Compound & Case & Theory & Remark & Result \\
\hline
bare alpha-Al$_2$O$_3$ (0001) & surface Al atom (bonded to 3 O, and to O of the adsorbate; 0.2 Å above the adsorbate-free surface's top heavy atom) beside intact adsorbed acetylacetone (enol), adsorbed at a surface density of 0.73 × 10¹⁴ per cm² & r²SCAN ΔSCF on r²SCAN+rVV10 geometries & at best metastable, as a reacted form is lower & ΔE$_B$(Al 2p3/2) relative to the substrate line 0.42 eV; Al 2p3/2 BE shift from the substrate line (initial-state part only) 0.04 eV; final-state relaxation term in BE(Al 2p3/2) − BE(substrate Al 2p3/2) 0.38 eV \\
α-cristobalite SiO2(101) with 4.9 single silanols per nm² & Al atom (bonded to 3 O, and to O of the surface) of intact adsorbed Al(OiPr)3, coverage 0.61 per nm² & PBEsol ΔSCF on r²SCAN+rVV10 geometries & not checked against measurements & core-level Al 2p3/2 binding-energy shift (relative to Al bonded to 3 O in gaseous Al(OiPr)3) -0.40 eV \\
bare RuAl(110) & surface Al atom (bonded to 6 Ru and 3 Al, and to Cl of the adsorbate; level with the adsorbate-free surface's top heavy atom; one of 2 alike) beside reacted SiMe2Cl2 (split into C2H6Si (on Ru) and 2 × Cl (on Al and Ru)), coverage 1.00 per nm² & PBEsol ΔSCF on r²SCAN+rVV10 geometries & its lab check passed, but had no case like this; other products may be lower & ΔE$_B$(Al 2p3/2) relative to the substrate line 0.60 eV \\
bare NiAl(110) & surface Al atom (bonded to 6 Ni and 2 Al, and to N of the adsorbate; 0.2 Å above the adsorbate-free surface's top heavy atom) beside intact adsorbed NH3, coverage 1.08 per nm² & PBEsol ΔSCF on r²SCAN+rVV10 geometries & its lab check passed, but had no case like this & ΔE$_B$(Al 2p3/2) relative to the substrate line 0.37 eV \\
clean (10-10) surface of AlN & surface Al atom (bonded to 3 N, and to N of the adsorbate; 0.1 Å above the adsorbate-free surface's top heavy atom) beside intact adsorbed SiMe3(NMe2), adsorbed at a surface density of 1.08 × 10¹⁴ per cm² & r²SCAN ΔSCF on r²SCAN+rVV10 geometries & its lab check passed, but had no case like this; at best metastable, as a reacted form is lower & ΔE$_B$(Al 2p3/2) relative to the substrate line 0.41 eV; Al 2p3/2 BE shift from the substrate line (initial-state part only) 0.32 eV; final-state relaxation term in BE(Al 2p3/2) − BE(substrate Al 2p3/2) 0.09 eV \\
bare NiSi(010), in the setting Pnma, whose b is the shortest axis & Al atom (in C4H10Al; bonded to 2 C, and to 2 Ni of the surface) of reacted AlEt3 (split into C4H10Al (on Ni) and C2H5 (on Si)), coverage 0.89 per nm² & PBEsol ΔSCF on r²SCAN+rVV10 geometries & not checked against measurements; the thin slab distorts; the surface is metastable, as it has a lower form; other products may be lower & core-level Al 2p3/2 binding-energy shift (relative to Al bonded to 3 C in gaseous AlEt3, after adding the adsorbate-free surface's work function) -1.34 eV \\
clean (100) surface of MgO & Al atom (bonded to 3 Cl, and to O of the surface) of intact adsorbed AlCl3, adsorbed at a surface density of 0.71 × 10¹⁴ per cm² & PBEsol ΔSCF on r²SCAN+rVV10 geometries & not checked against measurements & ΔBE(Al 2p3/2) vs. gas-phase AlCl$_3$ (reference Al bonded to 3 Cl) -3.31 eV \\
clean Mo(110) surface & Al atom (in C2H6Al; bonded to 2 C, and to 3 Mo of the surface) of reacted AlMe2Cl (split into C2H6Al (on Mo) and Cl (on Mo)), adsorbed at a surface density of 0.89 × 10¹⁴ per cm² & RPBE ΔSCF on r²SCAN+rVV10 geometries & not checked against measurements; other products may be lower & shift in Al 2p3/2 binding energy from that of Al bonded to 2 C and Cl in gas-phase dimethylaluminum chloride (DMAC), after adding the surface's pre-adsorption work function -3.64 eV \\
InGaZnO$_4$ (amorphous, bare surface) & Al atom (in C4H10Al; bonded to 2 C, and to 2 O of the surface) of reacted AlEt3 (split into C4H10Al (on O) and C2H5 (on Ga)), adsorbed at a surface density of 0.86 × 10¹⁴ per cm² & HSE06 ΔSCF on r²SCAN+rVV10 geometries & not checked against measurements; one small patch, and a learned potential made the glass; other products may be lower & ΔE$_B$(Al 2p3/2) vs. gas-phase Al(C2H5)3 (Al bonded to 3 C) -0.75 eV \\